First-principles data

gas-phase dissociative ionization e⁻ + CoCp(NMe3) → Co(NMe3) + Cp⁺ + 2 e⁻ | PBE0-D3(BJ)//ωB97X-D3(BJ) (remark: not checked against measurements) | thermochemical reaction threshold ΔE(0 K): 11.62 eV
Si dangling-bond defect backed by Ge, O and Si, one each, near the interface of HfO2/SiO2 on Si0.75Ge0.25(001) strained to Si, 0.6 Å into the Si0.75Ge0.25 from interface 1, the upper (001) face of Si0.75Ge0.25 against SiO2, total charge 0, reaction: Si• + H2O → Si-OH + H | r2SCAN (remark: one path at one site in one model; the released atom ends up bonded, not free; an end point may not be fully relaxed; the path dips below its start; the products have a lower arrangement; only H's modes are counted; not checked against measurements) | ZPE(TS) − ZPE(initial state), H isotope: -0.219 eV | zero-point energy contribution to the forward reaction barrier for deuterium: -0.155 eV | zero-point shift of the backward barrier, protium: -0.057 eV | ΔZPE of the reverse barrier with deuterium: -0.041 eV | reaction-energy shift from zero-point motion for ¹H: -0.162 eV | reaction ZPE change, products minus reactants, with D: -0.114 eV
GaAs(110) surface with each top-layer Ga capped by one OH and each top-layer As by one H, band of the rock of CH3 bonded to Si (the 3rd highest in wavenumber of 3 such; one mode per cell) at the reacting site after the step O-H* + SiMe3(NMe2) → O-SiMe3* + HNMe2, cell covering 1.4 square nanometres | PBEsol (remark: not checked against measurements; the product may have lower forms; rough, from few k-points) | IR intensity per cell summed over both in-plane directions: 0.8 km/mol
Al2O3 on GaN(0001), Ga vacancy (charge -3; 6.1 Å into the GaN from the interface at the Ga face (0001) of GaN; nearest its centre are N at 2.1 Å, N at 2.1 Å and N at 2.1 Å) in a stack | PBEsol on HSE06 geometries (remark: atoms' shifts narrowly missed their lab check; one small model of the interface; the glass has partly ordered) | initial-state N 1s BE with the defect minus that without it, for one atom 3.2 Å from the defect center: -1.00 eV
Mn at the coincidence interface of Ru(0001) with TiN(001), one solute atom per 1.01 nm², matched at 16:11 surface cells, rotated by 4.3°, TiN strained by 3.1% and -0.2% | PBEsol (remark: the same calculation in r2SCAN missed its lab check; an idealized interface, with no sites tried inside the TiN) | Rice-Wang embrittlement energy per solute atom, signed negative for embrittlers and positive for cohesion enhancers, solute ending up on the TiN fracture surface: 2.95 eV
anatase (TiO2), N–Y defect pair (N_O–Y_Ti), charge -1, spin 1/2, about C2v symmetry, nucleus: O with 3 Ti at 1.84 to 2.01 Å, 3.91 Å from the atom with the most spin, mean of 2 alike | r2SCAN on HSE06 geometries (remark: this charge is never the stable one; in a test radical the isotropic part was over 25% off the all-electron value) | ¹⁷O isotropic hyperfine coupling constant: 2.36 MHz | anisotropic ¹⁷O hyperfine coupling constant b (A∥ = a + 2b): 0.17 MHz
HfB2 (P6/mmm), AlB2-type, uniaxial tension along [2-1-10], other stress components relaxed | r2SCAN (remark: past the first instability in r2SCAN) | ε_trans along [0001] at ε_axial = +27.5%: -4.7 % | ε_trans along [0001] at ε_axial = +30%: -4.8 % | ε_trans along [0001] at ε_axial = +32.5%: -4.7 %
reactant complex of the gas-phase ligand exchange Ti(N(CH3)2)3Cp + Al(CH3)3 → Ti(N(CH3)2)2(CH3)Cp + Al(N(CH3)2)(CH3)2, S = 0 | r2SCAN-D4//ωB97X-D3(BJ) (remark: not checked against measurements) | H_rel (298 K, separated reactants as zero): -82.3 kJ mol⁻¹
amorphous Si3N4 with 4.3 F and 4.3 NH per nm², etch step (*N)2(*NH)SiF + HF(g) + H2O(g) → (*N)(*NH)SiF2 + *NH + H2O(g) (HF breaking the Si-N back bond (to *N), with H2O as the proton's relay), at the Si that starts bonded to F at 1.59, N at 1.69, N at 1.80 and N at 1.84 Å, whose 1.80 Å bond breaks, 1.16 nm² cell | r2SCAN+rVV10 (remark: one patch of a glass that a learned potential made; one site of one small amorphous model; the surface is metastable, as it has a lower form) | transition-state Hirshfeld charge of the reacting silicon atom: 0.54 e | transition-state Hirshfeld charge of the reacting fluorine atom: -0.20 e | transition-state Hirshfeld charge of the reacting oxygen atom: -0.10 e
C2H4 adsorbed on bare bixbyite Y2O3(111), coverage 0.52 per nm², intact | rev-vdW-DF2//r2SCAN+rVV10 | adsorption energy E_ads (negative = exothermic): -0.52 eV
gaseous Cu(PH3), name: (phosphine)copper | binary-encounter-Bethe (BEB) theory on G0W0 levels//ωB97X-D3(BJ) (remark: not checked against measurements) | electron-impact total ionization cross section (TICS) at 50 eV: 9.61 Å² | electron-impact total ionization cross section (TICS) at 70 eV: 9.87 Å² | electron-impact total ionization cross section (TICS) at 100 eV: 9.59 Å² | electron-impact total ionization cross section (TICS) at 200 eV: 8.01 Å² | electron-impact total ionization cross section (TICS) at 500 eV: 5.20 Å² | electron-impact total ionization cross section (TICS) at 1000 eV: 3.34 Å²
the aqueous cleavage of the Al-N bond of Al(OH)F(H2O)-NHAl(OH)2(H2O) (a cluster model of AlN) by F⁻, 3 further explicit waters, etchant at 1 mol/L, a path on which the metal first binds the new group | r2SCAN-D4/SMD//B3LYP-D4 (remark: this method missed its lab check; the metal has fewer neighbors than in many solids, so may react far more easily than its film; the metal may hold too few waters; ωB97M-V's barriers on metals are below measured ones; forms with a further bridge, which can be much lower, were left out) | effective activation Gibbs energy at 25 °C (maximum rise above the lowest preceding minimum, reactants included): 44.0 kJ mol⁻¹ | log10 of the reaction rate per bond in 1/s from the Eyring equation at 25 °C with 1 M etchant: 5.1
cassiterite (SnO2), Sn-site Zn (Zn_Sn), charge -1, spin 1/2, about Cs symmetry, nucleus: Sn with 6 O at 2.02 to 2.09 Å, 4.82 Å from the atom with the most spin, mean of 2 alike | DD-PBE0 on HSE06 geometries (remark: the isotropic part lacks core polarization) | isotropic ¹¹⁹Sn hyperfine coupling constant A_iso: 13.0 MHz | anisotropic ¹¹⁹Sn hyperfine coupling constant b (A∥ = a + 2b): -0.86 MHz
diamond-cubic Ge (Fd-3m), F–O defect pair (F_i–O_i), experimental lattice parameters, charge state -1, Cs symmetry | r2SCAN (remark: the cell may be too small) | average distance between the defect O and its 2 neighbouring Ge atoms in a supercell of 64 lattice sites sampled at a single k-point: 1.780 angstrom | shortest F–Ge bond length at the defect (64-site supercell, single k-point): 2.224 angstrom | net integrated spin magnetization: 0 μ_B
near-interface V_O–N defect in the m-HfO2(001)/a-SiO2 stack, 0.8 Å inside the m-HfO2 layer, measured from interface 2 | HSE06 (remark: one site in one model; a lower state of another sort isn't counted; includes a wider rearrangement of the stack; not checked against measurements) | energy gain on capture of a free N atom (positive if bound) without change of the charge state +2: 2.81 eV | binding energy (positive if bound) relative to a free N atom (Fermi level at the VBM of monoclinic HfO2): 6.11 eV
Ga2O3 in the amorphous phase, Ga atom (bonded to 4 O and 1 H; to 5 O without the defect; 1.74 Å from the defect) at an O vacancy holding two H (charge 0; as two H on metals; the missing O was bonded to 3 Ga; nearest metals Ga at 1.6 Å, Ga at 2.0 Å, Ga at 2.1 Å, Ga at 3.0 Å and Ga at 3.6 Å) | r2SCAN (remark: such values missed their lab check; a learned potential made the glass) | ⁷¹Ga C_Q: -8.4 MHz | EFG asymmetry parameter η: 0.68
θ-Al2O3 (C2/m), Mg–Mg defect pair (Mg_Al–Mg_Al), charge 0, spin 1, on the Al site with 6 O at a mean 1.93 Å and the Al site with 6 O at a mean 1.93 Å, about Ci symmetry, nucleus: O with 2 Al at 1.82 to 1.96 Å and 1 Mg at 2.13 Å, with the most spin, mean of 2 alike | r2SCAN on HSE06 geometries (remark: in a test radical the isotropic part was over 25% off the all-electron value) | ¹⁷O isotropic hyperfine coupling constant: -37.7 MHz | anisotropic ¹⁷O hyperfine coupling constant b (A∥ = a + 2b): -46.7 MHz
a single Sb adatom at a B step (with a triangular microfacet) of Ti(0001) | transition-state theory on PBEsol (remark: the same calculation in r2SCAN+rVV10 missed its lab check on barriers; the program warned about an electronic state) | rate constant k(25 °C) per path for terrace hops: 5.3e+10 s⁻¹
CH3O(a) → CH3(a) + O(a) on the Al-terminated (100) face of NiAl | optB88-vdW//rev-vdW-DF2 (remark: the same calculation in rev-vdW-DF2 missed its lab check) | energy barrier for the surface reaction from the adsorbed initial state: 1.48 eV
2H-phase MoSe2 (P63/mmc) with 2.08% Ge-for-Se substitution (dopant concentration 6.7×10²⁰ cm⁻³), bulk layered host at its undoped r2SCAN+rVV10 lattice constants, regularly spaced neutral dopants, without spin-orbit effects | TASK on r2SCAN+rVV10 geometries (remark: not checked against measurements) | computed mean position of the Ge p gap level above E_VBM: 0.61 eV | computed lower bound of the Ge p defect band in the gap, referenced to the VB edge: 0.55 eV | computed top of the in-gap Ge p band, measured from the valence band maximum: 0.72 eV | occupancy f of the Ge-p gap level: 0.0 % | projected weight on Ge of the Ge p-orbital gap state: 29 %
low-density amorphous InGaZnO4 (5.24 g/cm³), In atom (with a share of the trapped electrons; neighbours O at 2.07, 2.22, 2.50 and 2.51 Å; nearest metal Zn at 2.54 Å; 1.91 Å from the defect) at an O vacancy with one H 2.5 Å away (charge -1; as H on metal; the missing O was bonded to 1 In and 2 Zn; the metals nearest to the vacant site are Zn at 1.2 Å, In at 1.9 Å, Zn at 2.8 Å, Ga at 3.1 Å and Ga at 3.4 Å) | HSE06 on r2SCAN geometries (remark: such values missed their lab check, which had only other elements; a learned potential made the glass; metals trap two of the electrons, and in HSE06 such forms are almost never as stable as charge +1) | ¹¹⁵In nuclear quadrupole coupling constant (C_Q): -572 MHz | EFG asymmetry parameter η: 0.63
Ta5N6 (P63/mcm), Re_i diffusion | r2SCAN | net Bader charge of the Re atom in the transition state: 1.25 e | magnetic moment of Re at the transition state: 0.68 μ_B | saddle-point relaxation volume: 15.0 Å^3 | d_min(Re-N) at the TS: 1.91 angstrom
WSi2 (I4/mmm), B–vacancy defect pair (B_i–V_W), in a hole beside the vacant site | r2SCAN (remark: not checked against measurements) | formation energy relative to that of off-center B on W's site: -0.47 eV | formation energy relative to the most stable B site in the extreme W-rich limit, where a native defect has zero formation energy: 7.62 eV | formation energy relative to the most stable B site in the extreme Si-rich limit, where a native defect has zero formation energy: 0.00 eV | formation energy relative to the most stable B site, at the midpoint of the chemical potential range: 3.49 eV
monoclinic HfO2 (P21/c), Al on Hf's site next to S on O's site, charge +3, at a 3-fold site of O, C1 symmetry | r2SCAN | mean separation of the defect's sulfur atom from 2 neighbouring oxygen atoms: 1.584 angstrom | net integrated spin magnetization: 0 μ_B